Simulation summary

## 4H-silicon carbide, Pt(Si) center, Si(h) site, total magnetization 0 μ_B (q = +2) and 1 μ_B (q = +1)
HSE06 results
remark: such values missed their lab check
relaxation energy (charge +2, from the geometry of charge +1): 0.28 eV
Huang Rhys factor (charge +2, from the geometry of charge +1): 4.9
effective phonon energy (charge +2, along the +2/+1 configuration coordinate): 48 meV
relaxation energy (charge +1, from the geometry of charge +2): 0.30 eV
Huang Rhys factor (charge +1, from the geometry of charge +2): 4.9
effective phonon energy (charge +1, along the +2/+1 configuration coordinate): 50 meV

## reaction Si2* → 2 Si* on NbSi2(10-12)
non-spin-polarized r²SCAN+rVV10//rev-vdW-DF2 in VASP results
remark: the same calculation in rev-vdW-DF2 missed its lab check; these minima needn't be the lowest
forward barrier from the local minimum just before the transition state: 0.369 eV
reverse barrier from the local minimum just after the transition state: 0.245 eV

## SiH₂N(CH₃)₂* → SiHN(CH₃)₂* + H* on the Si-terminated Mo₃Si(110) surface
r²SCAN+rVV10//rev-vdW-DF2 results
remark: the same calculation in rev-vdW-DF2 missed its lab check; the top lies below the separated reactants or products
activation barrier from the adsorbed reactant: 0.31 eV

## second transition state in the aqueous cleavage of the Si-O bond of Si(NHSiH3)(OSiH3)(OH)-OSiH3 (a cluster model of silicon oxynitride) by F⁻, 3 further explicit waters, etchant at 1 mol/L, associative path; at this point: Si-O breaks
B3LYP-D4/C-PCM results
Si-O distance (bond to the leaving group): 2.463 Å
magnitude of the imaginary frequency: 127 cm-1

## zirconium diboride (ZrB₂) (P6/mmm), Ni in solid solution, element-rich limits at μ_i = μ_i(pure element) or where a vacancy formation energy reaches zero, other compounds neglected
r2SCAN results
remark: not checked against measurements; may not be converged with the cell's size; this route is in doubt
equilibrium activation energy of diffusion as an interstitial, from its most stable site (Zr-rich): 7.04 eV
equilibrium activation energy of diffusion as an interstitial, from its most stable site (B-rich): 5.97 eV

## thermal ALD of Mo on Mo(110) from MoCl4, then Al(CH3)3, doses: 10 Pa for 2 s then 100 Pa for 10 s, with 5 s purges
a mean-field microkinetic model on rev-vdW-DF2 (worse than guessing on published processes) results
remark: this model missed its lab check; saturation is unsure, as dense layers rebuild the surface; no growth of Mo, with solid C favoured; that may be false, as this functional puts deposition too far uphill
net Mo growth per cycle (100 °C): 0.00 atoms/nm²
net Mo growth per cycle (200 °C): 0.00 atoms/nm²
net Mo growth per cycle (300 °C): 0.00 atoms/nm²
net Mo growth per cycle (400 °C): 0.00 atoms/nm²

## substitutional Ni at a top-layer Si site of the Si-terminated tetragonal WSi₂(112) surface
rev-vdW-DF2 results
remark: metastable, as the impurity lies lower away from the site
height of Ni above the clean surface's top atoms: -0.25 Å
displacement of Ni from the lattice site: 0.76 Å
distance from Ni to the nearest Si: 2.23 Å
distance from Ni to the nearest W: 2.56 Å
Bader charge of Ni: -0.40 e
largest displacement of a host atom: 0.38 Å

## underdense amorphous InGaZnO₄ of density 5.53 g/cm³, Ga atom (bonded to 4 O at 1.80 to 1.93 Å), undefected host, quenched structure no. 7
LAK on r²SCAN geometries results
remark: such values missed their lab check; a learned potential made the glass
quadrupole coupling C_Q of ⁷¹Ga: 17.1 MHz